* lead(II) metavanadate (PbV<sub>2</sub>O<sub>6</sub>) (space group C2/m, No. 12), mobile holes (h⁺): HSE06 + SOC Seebeck coefficient at 600 K and a carrier concentration of 1e+18 cm⁻³ 769 uV/K, Seebeck coefficient at 600 K and a carrier concentration of 1e+19 cm⁻³ 571 uV/K, Seebeck coefficient at 600 K and a carrier concentration of 1e+20 cm⁻³ 373 uV/K, Seebeck coefficient at 600 K and a carrier concentration of 1e+21 cm⁻³ 176 uV/K
* strontium amide (Sr(NH<sub>2</sub>)<sub>2</sub>) (space group I4<sub>1</sub>/amd, No. 141), n-type conduction: HSE06 + SOC Seebeck coefficient at 600 K and a carrier concentration of 1e+18 cm⁻³ -487 uV/K, Seebeck coefficient at 600 K and a carrier concentration of 1e+19 cm⁻³ -292 uV/K, Seebeck coefficient at 600 K and a carrier concentration of 1e+20 cm⁻³ -120 uV/K
* barium tetragermanate-type BaSi<sub>4</sub>O<sub>9</sub> (space group P321, No. 150), n-type conduction: r2SCAN + SOC Seebeck coefficient at 600 K and a carrier concentration of 1e+18 cm⁻³ -548 uV/K, Seebeck coefficient at 600 K and a carrier concentration of 1e+19 cm⁻³ -352 uV/K, Seebeck coefficient at 600 K and a carrier concentration of 1e+20 cm⁻³ -173 uV/K, Seebeck coefficient at 600 K and a carrier concentration of 1e+21 cm⁻³ -73 uV/K
* CaBaTe<sub>4</sub> (space group P4/nbm, No. 125), mobile holes (h⁺): r2SCAN + SOC (remark: The undoped crystal's own electrons and holes change the coefficient by 10 μV/K or more up to 10¹⁹ per cm³ at 600 K and up to 10¹⁹ at 900 K, and the second set's often at heavier doping and lower temperature too. Those values, of which some even have their sign reversed, hang on the gap, and on giving electrons and holes the same relaxation time. r2SCAN usually makes a gap too narrow. HSE06 gives these bands a gap of 0.80 eV) Seebeck coefficient at 600 K and a carrier concentration of 1e+18 cm⁻³ 179 uV/K, Seebeck coefficient at 600 K and a carrier concentration of 1e+19 cm⁻³ 294 uV/K, Seebeck coefficient at 600 K and a carrier concentration of 1e+20 cm⁻³ 130 uV/K
* NaCsS (space group P4/nmm, No. 129), mobile holes (h⁺): r2SCAN + SOC Seebeck coefficient at 600 K and a carrier concentration of 1e+18 cm⁻³ 754 uV/K, Seebeck coefficient at 600 K and a carrier concentration of 1e+19 cm⁻³ 556 uV/K, Seebeck coefficient at 600 K and a carrier concentration of 1e+20 cm⁻³ 364 uV/K, Seebeck coefficient at 600 K and a carrier concentration of 1e+21 cm⁻³ 199 uV/K
* Ag<sub>3</sub>LaS<sub>3</sub> (space group R-3, No. 148), mobile holes (h⁺): HSE06 + SOC Seebeck coefficient at 600 K and a carrier concentration of 1e+18 cm⁻³ 730 uV/K, Seebeck coefficient at 600 K and a carrier concentration of 1e+19 cm⁻³ 532 uV/K, Seebeck coefficient at 600 K and a carrier concentration of 1e+20 cm⁻³ 336 uV/K, Seebeck coefficient at 600 K and a carrier concentration of 1e+21 cm⁻³ 147 uV/K
* Te<sub>2</sub>Se (space group R3m, No. 160), mobile holes (h⁺): r2SCAN + SOC (remark: The undoped crystal's own electrons and holes change the coefficient by 10 μV/K or more up to 10¹⁹ per cm³ at 600 K and up to 10²⁰ at 900 K, and the second set's often at heavier doping and lower temperature too. Those values, of which some even have their sign reversed, hang on the gap, and on giving electrons and holes the same relaxation time. r2SCAN usually makes a gap too narrow. HSE06 gives these bands a gap of 0.41 eV) Seebeck coefficient at 600 K and a carrier concentration of 1e+18 cm⁻³ 73 uV/K, Seebeck coefficient at 600 K and a carrier concentration of 1e+19 cm⁻³ 441 uV/K, Seebeck coefficient at 600 K and a carrier concentration of 1e+20 cm⁻³ 330 uV/K, Seebeck coefficient at 600 K and a carrier concentration of 1e+21 cm⁻³ 154 uV/K
* BaLaAgSe3 (space group Cmcm), holes: HSE06 + SOC Seebeck coefficient at 600 K and a carrier concentration of 1e+18 cm⁻³ 595 uV/K, Seebeck coefficient at 600 K and a carrier concentration of 1e+19 cm⁻³ 398 uV/K, Seebeck coefficient at 600 K and a carrier concentration of 1e+20 cm⁻³ 212 uV/K, Seebeck coefficient at 600 K and a carrier concentration of 1e+21 cm⁻³ 77 uV/K
* Zn2GeO4 (space group P4122), electrons: HSE06 + SOC Seebeck coefficient at 600 K and a carrier concentration of 1e+18 cm⁻³ -419 uV/K, Seebeck coefficient at 600 K and a carrier concentration of 1e+19 cm⁻³ -228 uV/K, Seebeck coefficient at 600 K and a carrier concentration of 1e+20 cm⁻³ -78 uV/K
* AgLa<sub>3</sub>GeS<sub>7</sub> (space group P6<sub>3</sub>, No. 173), mobile holes (h⁺): r2SCAN + SOC Seebeck coefficient at 600 K and a carrier concentration of 1e+18 cm⁻³ 687 uV/K, Seebeck coefficient at 600 K and a carrier concentration of 1e+19 cm⁻³ 489 uV/K, Seebeck coefficient at 600 K and a carrier concentration of 1e+20 cm⁻³ 294 uV/K, Seebeck coefficient at 600 K and a carrier concentration of 1e+21 cm⁻³ 112 uV/K
* ErB2C2 (space group P4/mbm), electrons: r2SCAN + SOC (remark: The undoped crystal's own electrons and holes change the coefficient by 10 μV/K or more up to 10²⁰ per cm³ at 300 K, up to 10²¹ at 600 K and up to 10²¹ at 900 K, and the second set's often at heavier doping and lower temperature too. Those values hang on the overlap, and on giving electrons and holes the same relaxation time. r2SCAN can close a real gap. In the DFT code and without spin-orbit coupling, HSE06 gives these bands no gap) Seebeck coefficient at 600 K and a carrier concentration of 1e+18 cm⁻³ -10 uV/K, Seebeck coefficient at 600 K and a carrier concentration of 1e+19 cm⁻³ -10 uV/K, Seebeck coefficient at 600 K and a carrier concentration of 1e+20 cm⁻³ -10 uV/K, Seebeck coefficient at 600 K and a carrier concentration of 1e+21 cm⁻³ -9 uV/K
* AgCuInGaTe4 (space group I-4), holes: HSE06 + SOC Seebeck coefficient at 600 K and a carrier concentration of 1e+18 cm⁻³ 531 uV/K, Seebeck coefficient at 600 K and a carrier concentration of 1e+19 cm⁻³ 336 uV/K, Seebeck coefficient at 600 K and a carrier concentration of 1e+20 cm⁻³ 160 uV/K, Seebeck coefficient at 600 K and a carrier concentration of 1e+21 cm⁻³ 57 uV/K
* Mg<sub>4</sub>P<sub>6</sub>ON<sub>12</sub> (space group I-43m, No. 217), n-type conduction: r2SCAN + SOC Seebeck coefficient at 600 K and a carrier concentration of 1e+18 cm⁻³ -522 uV/K, Seebeck coefficient at 600 K and a carrier concentration of 1e+19 cm⁻³ -326 uV/K, Seebeck coefficient at 600 K and a carrier concentration of 1e+20 cm⁻³ -147 uV/K, Seebeck coefficient at 600 K and a carrier concentration of 1e+21 cm⁻³ -41 uV/K
* Ba<sub>3</sub>GeO<sub>4</sub> (space group Pmn2<sub>1</sub>, No. 31), n-type conduction: HSE06 + SOC Seebeck coefficient at 600 K and a carrier concentration of 1e+18 cm⁻³ -705 uV/K, Seebeck coefficient at 600 K and a carrier concentration of 1e+19 cm⁻³ -507 uV/K, Seebeck coefficient at 600 K and a carrier concentration of 1e+20 cm⁻³ -313 uV/K, Seebeck coefficient at 600 K and a carrier concentration of 1e+21 cm⁻³ -144 uV/K
* magnesium tungsten oxide (MgWO<sub>4</sub>) (space group P2/c, No. 13), n-type conduction: HSE06 + SOC Seebeck coefficient at 600 K and a carrier concentration of 1e+18 cm⁻³ -737 uV/K, Seebeck coefficient at 600 K and a carrier concentration of 1e+19 cm⁻³ -539 uV/K, Seebeck coefficient at 600 K and a carrier concentration of 1e+20 cm⁻³ -342 uV/K, Seebeck coefficient at 600 K and a carrier concentration of 1e+21 cm⁻³ -157 uV/K
* calcium ethanedioate (CaC<sub>2</sub>O<sub>4</sub>) (space group Pmna, No. 53), n-type conduction: HSE06 + SOC Seebeck coefficient at 600 K and a carrier concentration of 1e+18 cm⁻³ -776 uV/K, Seebeck coefficient at 600 K and a carrier concentration of 1e+19 cm⁻³ -578 uV/K, Seebeck coefficient at 600 K and a carrier concentration of 1e+20 cm⁻³ -379 uV/K, Seebeck coefficient at 600 K and a carrier concentration of 1e+21 cm⁻³ -178 uV/K
* barium tetragermanate (BaGe<sub>4</sub>O<sub>9</sub>) (space group P321, No. 150), mobile holes (h⁺): r2SCAN + SOC Seebeck coefficient at 600 K and a carrier concentration of 1e+18 cm⁻³ 813 uV/K, Seebeck coefficient at 600 K and a carrier concentration of 1e+19 cm⁻³ 615 uV/K, Seebeck coefficient at 600 K and a carrier concentration of 1e+20 cm⁻³ 416 uV/K, Seebeck coefficient at 600 K and a carrier concentration of 1e+21 cm⁻³ 214 uV/K
* monoclinic HfO2 (space group P21/c), holes: HSE06 + SOC Seebeck coefficient at 600 K and a carrier concentration of 1e+18 cm⁻³ 750 uV/K, Seebeck coefficient at 600 K and a carrier concentration of 1e+19 cm⁻³ 552 uV/K, Seebeck coefficient at 600 K and a carrier concentration of 1e+20 cm⁻³ 354 uV/K, Seebeck coefficient at 600 K and a carrier concentration of 1e+21 cm⁻³ 159 uV/K
* ZrPbTl<sub>2</sub>S<sub>4</sub> (space group C2/c, No. 15), n-type conduction: HSE06 + SOC Seebeck coefficient at 600 K and a carrier concentration of 1e+18 cm⁻³ -450 uV/K, Seebeck coefficient at 600 K and a carrier concentration of 1e+19 cm⁻³ -257 uV/K, Seebeck coefficient at 600 K and a carrier concentration of 1e+20 cm⁻³ -103 uV/K
* CuY<sub>3</sub>GeSe<sub>7</sub> (space group P6<sub>3</sub>, No. 173), mobile holes (h⁺): r2SCAN + SOC Seebeck coefficient at 600 K and a carrier concentration of 1e+18 cm⁻³ 601 uV/K, Seebeck coefficient at 600 K and a carrier concentration of 1e+19 cm⁻³ 404 uV/K, Seebeck coefficient at 600 K and a carrier concentration of 1e+20 cm⁻³ 218 uV/K, Seebeck coefficient at 600 K and a carrier concentration of 1e+21 cm⁻³ 72 uV/K
* VPb<sub>2</sub>O<sub>2</sub>F<sub>5</sub> (space group P-1, No. 2), mobile holes (h⁺): HSE06 + SOC Seebeck coefficient at 600 K and a carrier concentration of 1e+18 cm⁻³ 720 uV/K, Seebeck coefficient at 600 K and a carrier concentration of 1e+19 cm⁻³ 521 uV/K, Seebeck coefficient at 600 K and a carrier concentration of 1e+20 cm⁻³ 324 uV/K, Seebeck coefficient at 600 K and a carrier concentration of 1e+21 cm⁻³ 130 uV/K
* NdBi2O4I (space group P4/mmm), holes: r2SCAN + SOC Seebeck coefficient at 600 K and a carrier concentration of 1e+18 cm⁻³ 690 uV/K, Seebeck coefficient at 600 K and a carrier concentration of 1e+19 cm⁻³ 492 uV/K, Seebeck coefficient at 600 K and a carrier concentration of 1e+20 cm⁻³ 295 uV/K, Seebeck coefficient at 600 K and a carrier concentration of 1e+21 cm⁻³ 114 uV/K
* Li6WN4 (space group P42/nmc), electrons: r2SCAN + SOC Seebeck coefficient at 600 K and a carrier concentration of 1e+18 cm⁻³ -742 uV/K, Seebeck coefficient at 600 K and a carrier concentration of 1e+19 cm⁻³ -544 uV/K, Seebeck coefficient at 600 K and a carrier concentration of 1e+20 cm⁻³ -348 uV/K, Seebeck coefficient at 600 K and a carrier concentration of 1e+21 cm⁻³ -169 uV/K
* Pd3Bi2S2 (space group C2/m), holes: r2SCAN + SOC (remark: The undoped crystal's own electrons and holes change the coefficient by 10 μV/K or more up to 10²¹ per cm³ at 300 K, up to 10²¹ at 600 K and up to 10²¹ at 900 K, and the second set's often at heavier doping and lower temperature too. Those values, of which some even have their sign reversed, hang on the overlap, and on giving electrons and holes the same relaxation time. r2SCAN can close a real gap. HSE06 gives these bands no gap) Seebeck coefficient at 600 K and a carrier concentration of 1e+18 cm⁻³ -12 uV/K, Seebeck coefficient at 600 K and a carrier concentration of 1e+19 cm⁻³ -12 uV/K, Seebeck coefficient at 600 K and a carrier concentration of 1e+20 cm⁻³ -12 uV/K, Seebeck coefficient at 600 K and a carrier concentration of 1e+21 cm⁻³ -18 uV/K